1. GaAs in F-43m, Si substituting for Ga at the As core of the Lomer edge dislocation, Burgers vector 1/2⟨110⟩, line along ⟨110⟩, glide plane (001), core structure: 5/7 ring, one defect per 16.0 Å of line: r2SCAN (remark: the crystal between the cell's cores is strongly sheared) d_NN(Si), bulk, q = +1 2.40 Å, Löwdin partial charge of Si in the bulk for the +1 charge state 0.38 e